With PBEsol on rescaled r²SCAN geometries, we obtain for a C interstitial defect in zirconium disilicide in Cmcm (additional low-energy C_i geometry, neighbours Si ×3 and Zr ×2, nearest pristine-lattice Si site at 1.83 Å) (remark: not checked against measurements) a relative energy E_rel with respect to the site most favoured by r2SCAN (C with 3 Si and 2 Zr neighbours, no zero-point correction) of 0.08 eV.
With transition-state theory on ωB97M-V//r²SCAN+rVV10, we obtain for the ligand transfer Cl* + SiI(CH3)3 → I* + SiCl(CH3)3, which hands I to a top Mg atom (originally bonded to 5 Cl) on MgCl2(10-14) (1.56 nm² surface cell) (remark: r2SCAN+rVV10 missed its lab check on barriers) a log10 of the rate coefficient in s⁻¹ for crossing the activation barrier from the adsorbed state, 150 °C of -1.6, a log10 of the rate coefficient in s⁻¹ for crossing the activation barrier from the adsorbed state, 250 °C of 1.1 and a log10 of the rate coefficient in s⁻¹ for crossing the activation barrier from the adsorbed state, 350 °C of 2.9.